When Cd2AgCuBa2S5 (#8) ((001)-plane biaxial strain: +1.5%) is calculated with GW (G₀W₀@r2SCAN), the calculated bandgap energy is 1.8 eV.